DFT results

r2SCAN+rVV10 with HSE06 band edges run on GaN(111)B [F-43m] on SiC(111)A [F-43m], coincidence cell 4 (remark: not checked against measurements) finished: conduction band offset of the film with respect to the substrate = -0.55 eV; vs experimental value: the interface of SiC with GaN: conduction band offset 0.62 eV (in size, on 6H-SiC, type-II)
r2SCAN+rVV10 with HSE06 band edges run on BaBi2O4 (space group C2/m), La on Ba's site (remark: further charges may be stable) finished: (0/+) level relative to the valence band maximum = 3.69 eV, (0/+) level's depth below the conduction band minimum = 0.02 eV
r2SCAN+rVV10 run on IrGe4(0001) [P3_121] grown on Hf2N2S(0001) [P-3m1] (remark: this method failed a lab check: work of separation) finished: work of separation (WoS) = 1.51 J m-2
r2SCAN run on Zr3CoNiPtAl3 (space group P-6) finished: main component V_zz of the EFG tensor at Pt = 45.7 ×10²¹ V/m², EFG asymmetry parameter η at the Pt site = 0.00
r2SCAN with HSE06 band edges run on wolframite InTaO4 (space group P2/c), point defect W(Ta) finished: photoluminescence linewidth at 300 K for recombination of a valence-band hole with the defect in charge state 0 = 0.66 eV
HSE06 run on PrPt2 (space group Fd-3m), electrons finished: S at carrier concentration 1e+18 cm⁻³ and T = 300 K = 6 μV/K, S at carrier concentration 1e+19 cm⁻³ and T = 300 K = 6 μV/K, S at carrier concentration 1e+20 cm⁻³ and T = 300 K = 6 μV/K, S at carrier concentration 1e+21 cm⁻³ and T = 300 K = 4 μV/K
r2SCAN run on PrIrGe (space group Pnma) finished: main component V_zz of the EFG tensor at Ir = -13.2 ×10²¹ V/m², EFG asymmetry parameter η at the Ir site = 0.70, unsigned quadrupole coupling constant (QCC) of Ir = 260 MHz, highest ν_NQR(Ir) = 140 MHz
r2SCAN with spin–orbit coupling run on FeCo4 (space group I4/mmm) finished: MAE per unit volume = -0.17 MJ/m³, anisotropy energy E_ani = -0.012 meV per magnetic atom
r2SCAN with HSE06 band edges run on stibiocolumbite (NbSbO4), point defect Nb(i), at the allowed chemical potentials that minimize its formation energy (remark: further charges may be stable) finished: defect formation energy E^f for a mid-gap Fermi level = 0.97 eV
r2SCAN with hybrid band edges run on 1L WSe2 with a Ti0.8Y0.2O1.9 overlayer (remark: a learned potential made the glass; this method failed its lab check) finished: conduction-band offset ΔE_c (insulator relative to the semiconductor) = 0.127 eV
r2SCAN with HSE06 band edges run on Ba2Y2O5 (space group C2/m), point defect Ba(i), at the allowed chemical potentials that minimize its formation energy (remark: further charges may be stable) finished: formation energy in the +2 charge state with the Fermi level at the valence band maximum = -3.14 eV
r2SCAN run on UAu2 (space group P6/mmm) finished: main component V_zz of the EFG tensor at Au = 35.0 ×10²¹ V/m², EFG asymmetry parameter η at the Au site = 0.06, unsigned quadrupole coupling constant (QCC) of Au = 463 MHz, highest ν_NQR(Au) = 232 MHz
r2SCAN run on CaAg6F12 (space group P-1) finished: electron band mass = 12.00 m_0
r2SCAN with HSE06 band edges run on BaV2TeO8 (space group P2_1/c), point defect Te(V), 4e (0.49, 0.16, 0.41), under optimal growth conditions for forming this defect (remark: further charges may be stable) finished: formation energy in the +1 charge state with the Fermi level at the valence band maximum = -0.45 eV
r2SCAN with HSE06 band edges run on alpha-Zn2V2O7, vanadium antisite on the Zn site, at the allowed chemical potentials that minimize its formation energy finished: defect formation energy E^f for a mid-gap Fermi level = -0.45 eV
r2SCAN with spin–orbit coupling run on Sr2CoCuN (space group P4/mmm) finished: MAE per unit volume = -0.49 MJ/m³, anisotropy energy E_ani = -0.31 meV per magnetic atom